Computed values

When bis(cyclopentadienyl)dimethylhafnium adsorbed on a full inhibitor layer of acetylacetone (enol) (bound by Hacac + NH2* → C5H7O2* + NH3; 3.4 per nm²) on amorphous Si₃N₄ with 4.3 NH₂ and 4.3 NH per 100 Å² of surface (1.16 nm² cell) is calculated with transition-state theory on r²SCAN+rVV10 (remark: not checked against measurements; one patch of a glass that a learned potential made; the slab has a lower form; with estimated vibrations), the Arrhenius E_des for intact molecular desorption at 250 °C is 0.64 eV, the log10 of the frequency factor for molecular desorption in s⁻¹ at 250 °C is 17.8, the lg(k_des/s⁻¹), molecular desorption, T = 150 °C is 10.1, the lg(k_des/s⁻¹), molecular desorption, T = 250 °C is 11.6 and the lg(k_des/s⁻¹), molecular desorption, T = 350 °C is 12.6.

We ran transition-state theory on HSE06-D3(BJ)//r²SCAN+rVV10 on trimethoxy(phenyl)silane adsorbed on amorphous HfO2 with 6.7 OH per nm² (1.19 nm² cell) (remark: not checked against measurements; includes a surface proton's move; one patch of a glass that a learned potential made) and found that its Arrhenius E_des for intact molecular desorption at 250 °C is 1.78 eV, its lg(k_des/s⁻¹), molecular desorption, T = 150 °C is 0.5, its lg(k_des/s⁻¹), molecular desorption, T = 250 °C is 4.6, its lg(k_des/s⁻¹), molecular desorption, T = 350 °C is 7.3 and its lg(k_des/s⁻¹), molecular desorption, T = 450 °C is 9.3.

We ran transition-state theory on HSE06-D3(BJ)//r²SCAN+rVV10 on SiH2I2 adsorbed on methylated a-SiO₂ (SiOCH model) with 2.8 Si-CH₃ and 1.4 OH per nm² (1.45 nm² cell) (remark: not checked against measurements; one patch of a glass that a learned potential made; the slab may have a lower form) and found that its Arrhenius E_des for intact molecular desorption at 250 °C is 0.73 eV, its lg(k_des/s⁻¹), molecular desorption, T = 150 °C is 8.2, its lg(k_des/s⁻¹), molecular desorption, T = 250 °C is 9.9, its lg(k_des/s⁻¹), molecular desorption, T = 350 °C is 11.0 and its lg(k_des/s⁻¹), molecular desorption, T = 450 °C is 11.8.

When tetrakis(dimethylamido)hafnium adsorbed on a full inhibitor layer of p-toluidine (bound by toluidine → C7H8N* + ½ H2; 2.0 per nm²) on bare W(110) (1.48 nm² cell) is calculated with transition-state theory on r²SCAN+rVV10 (remark: not checked against measurements; with estimated vibrations), the Arrhenius E_des for intact molecular desorption at 250 °C is 0.87 eV, the log10 of the frequency factor for molecular desorption in s⁻¹ at 250 °C is 19.1, the lg(k_des/s⁻¹), molecular desorption, T = 150 °C is 8.7, the lg(k_des/s⁻¹), molecular desorption, T = 250 °C is 10.7 and the lg(k_des/s⁻¹), molecular desorption, T = 350 °C is 12.1.